Computed values

Q: What does a calculation of effective masses (r2SCAN on HSE06's structure, without spin-orbit coupling) give for CaTiN₂ in P4/nmm, No. 129 (remark: or more)?
A: The largest principal value of the conduction-band effective mass tensor is 50 m_0.

Task: estimate the r2SCAN+rVV10 result for HfZrSeS₅ in Pm, No. 6 (remark: or more).
Answer: largest principal value of the conduction-band effective mass tensor 50 m_0

Task: estimate the DFT (r2SCAN) result for TlBiMo2O8 in I222 (remark: or more).
Answer: largest principal value of the conduction-band effective mass tensor 50 m_0 and effective hole mass mh* along the direction of largest mass 50 m_0

Task: estimate the a calculation of effective masses (r2SCAN on HSE06's structure, without spin-orbit coupling) result for Mg₃ScO₃N in P4/mmm, No. 123 (remark: or more).
Answer: largest principal value of the conduction-band effective mass tensor 50 m_0 and effective hole mass mh* along the direction of largest mass 50 m_0

Q: What does a calculation of effective masses (r2SCAN on HSE06+D3's structure, without spin-orbit coupling) give for ZrNCl in R-3m (remark: or more)?
A: The largest principal value of the conduction-band effective mass tensor is 50 m_0.

Task: estimate the r2SCAN+D4 result for WMo₂Se₂S₄ in P3m1, No. 156 (remark: or more).
Answer: largest principal value of the conduction-band effective mass tensor 50 m_0

Q: What does a calculation of effective masses (r2SCAN on HSE06's structure, without spin-orbit coupling) give for Ba₃In₂WO₉ in P3̄m1, No. 164 (remark: or more)?
A: The largest principal value of the conduction-band effective mass tensor is 50 m_0 and the effective hole mass mh* along the direction of largest mass is 50 m_0.

Task: estimate the DFT (r2SCAN) result for Aurivillius-phase BaBi₂Nb₂O₉ (remark: or more).
Answer: largest principal value of the conduction-band effective mass tensor 50 m_0 and effective hole mass mh* along the direction of largest mass 50 m_0